DFT results

Within vdW-DF2, NiZnSi6N6 (space group Fm-3m) (remark: doubtful: it includes the strain energy of another functional's geometry) is found to have a formation energy from the elements of 0.86 eV per atom.
Sc4AgNi2Zn (space group R-3m) was studied in r2SCAN+rVV10, where its formation energy from the elements equals -0.37 eV per atom.
Sc2MnIr3 (space group P-3m1) was studied in PET-OMat-S (machine-learned potential), where its formation energy from the elements equals -0.71 eV per atom.
Within DFT-HSE06, NbAu4 (space group I4/mmm) is found to have a formation energy from the elements of -0.07 eV per atom.
C10H10CuN2S8 (space group P-1) was studied in r2SCAN+D3(BJ), where its formation energy from the elements equals -0.03 eV per atom.
Within PET-OMat-S (machine-learned potential), Mo2PtNiSi2 (space group F-43m) is found to have a formation energy from the elements of 0.04 eV per atom.
Within vdW-DF-C09, K4CdZnSn2 (space group Cm) (remark: doubtful: it includes the strain energy of another functional's geometry) is found to have a formation energy from the elements of -0.22 eV per atom.
Hf2MoSe3Te3 (space group P3m1) was studied in r2SCAN+rVV10, where its formation energy from the elements equals -0.88 eV per atom.
Y2Hg2In (space group P4/mbm) was studied in DFT-r2SCAN, where its formation energy from the elements equals -0.58 eV per atom.
Within PET-MAD-S 1.6 (machine-learned potential), AgCu2Cl4 (space group P-42m) is found to have a formation energy from the elements of -0.65 eV per atom.
GeSnSTe (space group P4/mmm) was studied in SCAN, where its formation energy from the elements equals -0.05 eV per atom.
NbNi2Fe (space group P4/mmm) was studied in DFT-PBEsol, where its formation energy from the elements equals -0.03 eV per atom.
Al3MoRu2 (space group P4/mmm) was studied in r2SCAN+rVV10, where its formation energy from the elements equals -0.52 eV per atom.
In2Si2O7 (indium disilicate) (space group P21/c) was studied in DFT-PBEsol, where its formation energy from the elements equals -2.35 eV per atom.
Pt3AgSi6 (space group R-3m) was studied in BEEF-vdW, where its formation energy from the elements equals -0.24 eV per atom.
Within DFT-PBEsol, Cd4ZnSe3STe (space group C2) (C2 ordering, 40% unlike pairs) (remark: doubtful: it relaxed to a cell whose proportions differ from the given one's by over 8%) is found to have a formation energy from the elements of -0.53 eV per atom.